Simulation summary

Calculations on an O atom (neighbours Ga at 1.81 Å (which has 4 O), Ga at 1.85 Å (4 O), Ga at 1.91 Å (4 O)) in amorphous indium-gallium oxide (1:2 In:Ga) (defect-free, quenched sample 7, 1 eV broadening, energy scale calibrated to ZnO's measured peak) with r2SCAN with half a core hole (remark: such values missed their lab check; a learned potential made the glass) yield an oxygen K-edge XAS onset (0.25 Mb cross-section threshold) of 533.39 eV, an absorption-weighted mean photon energy ⟨E⟩ at the O K edge from 528 to 548 eV of 539.60 eV, an energy of the 1st of 2 peaks in the oxygen K-edge X-ray absorption spectrum of 534.9 eV and an energy of the 2nd of 2 peaks in the O K-edge XANES of 538.6 eV. Calculations on a Ga atom (bonded to 4 O; 3.58 Å from the defect) at an O vacancy holding two H (charge +2; as one H on metal and a hydroxyl; the missing O was bonded to 2 Ga and 1 Zn; nearest metals Zn at 1.7 Å, Ga at 1.8 Å, Ga at 3.1 Å, Ga at 3.3 Å and Ga at 3.3 Å) in amorphous gallium-zinc oxide (2:1 Ga:Zn) with HSE06 on r2SCAN geometries (remark: such values missed their lab check; a learned potential made the glass; includes a lasting rearrangement of the glass) yield a ⁷¹Ga quadrupole coupling constant (C_Q) of -15.8 MHz. With LC-ωPBE-D3(BJ)/SMD//B3LYP-D4, we obtain for aqueous-phase Ti–O bond breaking by the OH⁻ anion in titanium silicate modeled by the Ti(OSiH$_{3}$)$_{2}$(OH)-OSiH$_{3}$ cluster (3 further explicit waters, etchant at 1 mol/L, hydrolysis) (remark: this method missed its lab check; the change with temperature is unreliable; the metal has fewer neighbors than in many solids, so may react far more easily than its film; the metal may hold too few waters; ωB97M-V's barriers on metals are below measured ones; forms with a further bridge, which can be much lower, were left out) a common logarithm of the transition-state theory (TST) rate per bond per second in 1 molar etchant at 80 °C of 8.4. With rev-vdW-DF2, we obtain for bulkward diffusion of F at C54-phase TiSi$_{2}$(131) (Si/Ti termination) (axes a < b < c, 1.4 F atoms/nm², from its most stable site on the surface to that up to 2.15 Å deep) (remark: not checked against measurements; the saddle leads to a state with a displaced host atom) a frequency factor at 300 °C of 1.7e+12 s⁻¹. Calculations on two H trapped at one O vacancy in amorphous In–Ga–Zn–O with an In:Ga:Zn cation ratio of 3:1:2 with HISS (remark: a learned potential made the glass; not checked against measurements) yield a standard deviation of the ε(+2/0) transition level across defect sites of 0.20 eV. Calculations on an As$_\text{N}$-Mn$_\text{Ga}$ pair in α-GaN (charge +1, spin 3/2, about Cs symmetry, nucleus: Ga with 4 N at 1.94 to 1.98 Å, 3.29 Å from the atom with the most spin, mean of 2 alike) with HSE06 hybrid DFT yield a ⁶⁹Ga quadrupolar coupling constant C$_{Q}$ of 9.54 MHz, an asymmetry parameter η of 0.69, a Voronoi spin population of the atom of 0.010 electrons, a s contribution to the site's PAW-sphere spin magnetisation of 0.005 electrons and a N$_{p}$↑ − N$_{p}$↓ in the atom's PAW sphere of 0.007 electrons. With r2SCAN meta-GGA, we obtain for an Ir(210) slab in No. 225 (15.5 Å slab, relaxed in the 1×1 cell, cut between atomic planes 0.86 Å apart, for the Ir atom 2.42 Å below the outermost atom) a z − z$_{bulk}$ (z along the outward surface normal) of -0.01 Å, a displacement parallel to the surface from the ideal bulk site of 0.03 Å, a net Bader charge of 0.06 e and a minimum Ir-Ir distance of 2.58 Å. Calculations on a Ga atom (bonded to 4 O; 2.76 Å from the defect) at an O vacancy holding two H (charge +2; as one H on metal and a hydroxyl; the missing O was bonded to 2 In and 1 Ga; nearest metals In at 2.0 Å, In at 2.1 Å, Ga at 2.8 Å, Ga at 3.0 Å and Ga at 3.4 Å) in In-Ga-Zn oxide (amorphous, 3:2:1 metal atomic ratio) with r2SCAN meta-GGA (remark: such values missed their lab check; a learned potential made the glass) yield a ⁷¹Ga quadrupole coupling constant (C_Q) of 12.5 MHz and an electric field gradient asymmetry parameter of 0.35. Calculations on a single Ge adatom on F-terminated Si(111) (one F per surface Si atom) with transition-state theory on rev-vdW-DF2 with r2SCAN+rVV10's prefactor (remark: the same calculation in r2SCAN+rVV10 missed its lab check on barriers; the adatom is metastable, as it's lower once it enters or rearranges the surface; an idealized termination; only a scale, as the barrier is under 3 kT) yield a single-path hopping rate in the most favourable direction at 400 °C of 1e+11 s⁻¹. Calculations on Rh$_\text{Li}$ in ferroelectric NbLiO$_{3}$ (in the growth that favours it most, with chemical potentials relative to the elements of 0 eV for Rh and -3.02 eV for Li) with r2SCAN with HSE06 band edges (remark: an unsure finite-size correction; not checked against measurements) yield a formation energy at the VBM for charge state +5 of -9.63 eV. Calculations on N-doped 2H-MoS$_{2}$ (P63/mmc) with 2.08% of S sites substituted (7.7×10²⁰ cm⁻³) (bulk layered crystal, periodic array of neutral dopants, at the undoped r2SCAN+rVV10 lattice, no spin-orbit coupling) with r2SCAN on r2SCAN+rVV10 geometries (remark: not checked against measurements) yield a dopant-induced VB edge shift (host-core reference) of 0.162 eV, an unfolded weight at the valence band edge E$_{v}$ of 80 %, a nitrogen character of the valence band edge of 5.1 %, a shift of the conduction band minimum on doping, referenced to the host atomic cores of 0.059 eV, a spectral weight P$_{Km}$(k) of the conduction band edge state of 94 % and a CBM weight on N of 0.3 %. Calculations on perovskite-type KTaO$_{3}$ in which niobium replaces 4 of the tantalum atoms in 8 formula units (one quasi-random cell, stress-free, space group Cc, pseudocubic axes a ≤ b ≤ c) with DFT-LDA (remark: not checked against measurements) yield a lattice constant a of 3.959 Å, a lattice constant b of 3.959 Å, a c of 3.959 Å, a formula-unit volume of 62.06 Å3 and an average M–X–M angle between connected octahedra of 176.6 deg. With one-shot HSE06 on r2SCAN+rVV10 orbitals and geometries, we obtain for a free-standing (111) slab of monoclinic (P21/c) HfO$_{2}$ with 5 cation layers (with 3 HCl taken up on each face per 49 Å² cell) (remark: not checked against measurements; sensitive to the arrangement of H; the k-mesh can miss a band edge) a mean electron affinity χ of the two faces, referenced to the bulk conduction band minimum of 4.04 eV. Calculations on Mg/Hf co-substituted wurtzite GaN with cation-site fractions of 16.7% Mg and 16.7% Hf ((0001) film at 0% biaxial strain, one quasi-random Ga32Mg8Hf8N48 cell) with r2SCAN meta-GGA (remark: not checked against measurements) yield a longitudinal wave velocity along the c axis at constant electric displacement of 6.55 km/s. Calculations on a C atom (in a molecule with no bond to the surface; bonded to O and 3 C; C-O 1.43 Å, C-C 1.52 to 1.53 Å; one of 3 alike) of intact adsorbed Hf(OtBu)4 on β-Si3N4(0001) with 6.0 NH2 and 6.0 NH per nm² (coverage 0.67 per nm²) with r2SCAN ΔSCF on r2SCAN+rVV10 geometries (remark: not checked against measurements) yield a core-level C 1s binding-energy shift (relative to C bonded to O and 3 C in gaseous Hf(OtBu)4) of -0.67 eV, an initial-state part of the C 1s shift (relative to C bonded to O and 3 C in gaseous Hf(OtBu)4) of 0.10 eV and a final-state (screening) part of the C 1s shift (relative to C bonded to O and 3 C in gaseous Hf(OtBu)4) of -0.77 eV. Calculations on an O atom (bonded to 2 Ga and 2 Zn; 2.63 Å from the defect) at an O vacancy holding one H (charge -1; as H on metal; the missing O was bonded to 2 Ga and 2 Zn; nearest metals Ga at 1.7 Å, Zn at 2.1 Å, Ga at 2.3 Å, Zn at 2.4 Å and Zn at 2.8 Å) in amorphous gallium-zinc oxide (1:1 Ga:Zn) with r2SCAN meta-GGA (remark: such values missed their lab check; a learned potential made the glass; it may ionize in a larger cell; metals trap two of the electrons) yield an electric quadrupole coupling constant C_Q of the O-17 nucleus of 2.24 MHz and an electric field gradient asymmetry parameter of 0.20. Calculations on an O atom (bonded to 3 In; 2.98 Å from the defect) at an O vacancy holding two H (charge +2; as one H on metal and a hydroxyl; the missing O was bonded to 3 In and 1 Ga; nearest metals Ga at 1.8 Å, In at 2.2 Å, In at 2.5 Å, In at 2.8 Å and In at 3.6 Å) in In-Ga-Zn oxide (amorphous, 10:1:1 metal atomic ratio) with HSE06 on r2SCAN geometries (remark: such values missed their lab check; a learned potential made the glass; includes a lasting rearrangement of the glass) yield an electric quadrupole coupling constant C_Q of the O-17 nucleus of 4.05 MHz. With r2SCAN with HSE06 band edges, we obtain for K on In's site in InAlP2 in P-4m2 (remark: a charge may not be stable) an E(0/1+) - E$_{VBM}$ of 0.52 eV, an E$_{CBM}$ - E(0/1+) of 1.75 eV, an E(1-/0) - E$_{VBM}$ of 0.73 eV and an E$_{CBM}$ - E(1-/0) of 1.53 eV. Calculations on a Ga atom (bonded to 5 O; 3.27 Å from the defect) at an O vacancy (charge +2; the missing O was bonded to 3 Ga; nearest metals Ga at 1.7 Å, Ga at 2.0 Å, Ga at 2.8 Å, Ga at 3.3 Å and Ga at 3.3 Å) in Ga$_{2}$O$_{3}$ in the amorphous state with r2SCAN meta-GGA (remark: not checked against measurements; a learned potential made the glass; includes a lasting rearrangement of the glass; without the cell's charged background, about 0.2 eV higher per unit of positive charge; with the core hole its sign may differ) yield a Ga 1s binding energy shift without final-state effects, relative to the Ga average in the defect-free film of 0.37 eV and a Ga 1s binding energy shift without final-state effects, relative to the same atom in the absence of the defect of 0.35 eV. Calculations on a near-interface Ge dangling bond with three Ge back-bonds at GeO$_{2}$/Ge(001) (1.5 Å into the Ge from interface 2, total charge 0, reaction: Ge• + NH3 → Ge-NH2 + H) with r2SCAN+rVV10 (remark: one path at one site in one model; the bonds that change differ from those named; the released atom ends up bonded, not free; an end point may not be fully relaxed; may include a change elsewhere in the stack; not checked against measurements) yield a transition-state energy relative to the isolated neutral dangling bond and gas-phase NH$_{3}$ of 1.01 eV and a FS energy referenced to the separated reactants, neutral dangling bond and gas-phase NH$_{3}$ of -0.03 eV. With binary-encounter-Bethe (BEB) theory on G0W0 levels//ωB97X-D3(BJ), we obtain for gaseous SiF2(NCO) (name: difluoro(isocyanato)silicon) (remark: not checked against measurements) a total electron-impact ionization cross section at 100 eV of 9.11 Å², a total electron-impact ionization cross section at 200 eV of 7.96 Å², a total electron-impact ionization cross section at 500 eV of 5.05 Å² and a total electron-impact ionization cross section at 1000 eV of 3.17 Å². With r2SCAN with semicore states, we obtain for an O atom (bonded to 2 Ga and 1 Zn at 1.81 to 1.92 Å) in amorphous gallium-zinc oxide (5:1 Ga:Zn) (defect-free, quenched sample 7) (remark: such values missed their lab check; a learned potential made the glass) an electric quadrupole coupling constant C_Q of the O-17 nucleus of 6.86 MHz. With HSE06 hybrid DFT, we obtain for Cr$_\text{i}$ in zinc-blende Si$_{0.5}$Ge$_{0.5}$ (an ordered alloy, charge +1, spin 5/2, about Td symmetry, nucleus: Ge with 4 Si at 2.40 to 2.46 Å and 1 Cr at 2.82 Å, 2.82 Å from the atom with the most spin, mean of 6 alike) (remark: the isotropic part lacks core polarization) an a$_{iso}$(⁷³Ge) of -0.70 MHz and an anisotropic ⁷³Ge hyperfine coupling constant b (A∥ = a + 2b) of -0.65 MHz. Calculations on Al-terminated γ-TiAl(110) with subsurface interstitial N (indices of the four-atom cell, the most weakly bound atom of an adsorbed layer of 4.4 N atoms/nm² (3 per cell), with the others left on the surface, most stable site 2.15 to 5 Å deep) with rev-vdW-DF2 yield a N vib. freq. (fixed host, min. of 3 modes) of 419 cm-1, a vibrational wavenumber of N in the frozen host (intermediate mode of three) of 524 cm-1 and a frozen-host frequency of the hardest of the three vibrational modes of the nitrogen atom of 601 cm-1. Calculations on V on Si's site at the C core of the 90° Shockley partial in SiC in F-43m (Burgers vector 1/6⟨112⟩, line along ⟨110⟩, glide plane (111), core structure: glide set, with the double-period reconstruction, one defect per 12.3 Å of line) with r2SCAN meta-GGA (remark: this method missed its lab check in Si) yield a dislocation binding energy for a Fermi level 0.52 eV above the valence band maximum, positive if attractive of 0.54 eV and a dislocation binding energy for a Fermi level 1.72 eV above the valence band maximum, positive if attractive of 1.00 eV. Calculations on the reaction O-H* + Ta(OMe)5 → O-Ta(OMe)4* + MeOH (first ligand exchange) on α-cristobalite SiO2(101) with 4.9 single silanols per nm² (1.63 nm² cell) with rev-vdW-DF2//r2SCAN+rVV10 (remark: not checked against measurements) yield a binding energy of the reactant to the surface (negative if bound) of -1.32 eV, an E$_{rxn}$ (non-interacting reactants to non-interacting products) of -0.79 eV, a ΔE$_{rxn}$ (separated reactants → separated products, best site found) of -1.10 eV, a pre-desorption reaction energy E$_{rxn}$ (vs. separated reactants) of -1.74 eV and a gaseous product desorption energy of 0.96 eV. Calculations on subsurface interstitial H under the W(100) surface (1.2 H atoms/nm², most stable site up to 2.15 Å deep) with RPBE on rescaled rev-vdW-DF2 geometries (remark: the same calculation in rev-vdW-DF2 missed its lab check on pure metals) yield a H solution energy relative to half a gas-phase H$_{2}$ molecule (negative if exothermic) of 0.88 eV and an energy relative to the H adatom of 1.68 eV. Calculations on the etch step ClF3(g) → ClF2 (on 3 Ag) + F (on 3 Ag) (ClF3 breaking its Cl-F bond) on clean Ag(111) (1.15 nm² cell) with rev-vdW-DF2//r2SCAN+rVV10 (remark: not checked against measurements) yield a reaction energy referenced to the separated reactants of -4.08 eV. Calculations on hexagonal wurtzite CdSe (P6₃mc) containing 4.9×10²⁰ Cl per cm³ on Se sites, 2.78% of them (periodic array of neutral dopants, at the undoped r2SCAN+rVV10 lattice, no spin-orbit coupling) with r2SCAN meta-GGA (remark: the same calculation in HSE06 missed its lab check) yield an optical effective mass along the c axis (undoped host, rigid bands, same electron concentration) of 0.311 m0 and an optical effective mass perpendicular to the c axis (undoped host, rigid bands, same electron concentration) of 0.345 m0. Calculations on interstitial H in amorphous In-W oxide (In:W = 14:1) (156-atom sample no. 3, Fermi level at the conduction band minimum, against ½H2) with HSE06 (relaxed in HSE06) (remark: a learned potential made the glass; the activation energy is too high, to judge by measurements on In-Ga-Zn oxides) yield a formation plus migration energy for long-range diffusion, from the lowest-energy site, charge state +1 of -0.19 eV. With r2SCAN+rVV10, we obtain for a substrate-free ultrathin film of anatase-type TiO$_{2}$ (parent space group I41/amd, (101) orientation, 4 cation layers) (2×1 cell, with 1 × (3 O replaced by 2 N) on each face per 39 Å² cell) (remark: not checked against measurements) a layer-resolved ECoN averaged over both slab faces, cation layer 1 from the surface of 4.5 and a layer-resolved ECoN averaged over both slab faces, cation layer 2 from the surface of 5.9. Calculations on La segregant at the Al-terminated Mo(110)/α-Al$_{2}$O$_{3}$(0001) coincidence interface (one solute atom per 0.77 nm², matched at 11:4 surface cells, rotated by 7.1°, Al2O3 strained by 2.4% and -3.9%) with RPBE (remark: the same calculation in r2SCAN missed its lab check; an idealized interface, with no sites tried inside the Al2O3; the cell's two interfaces act on each other across the thin layer; a lower, rearranged form isn't counted) yield an effect of solute on work of separation, per solute atom, Rice-Wang (positive = cohesion-enhancing, negative = embrittling), Mo-side fracture surface carrying the solute of -1.49 eV.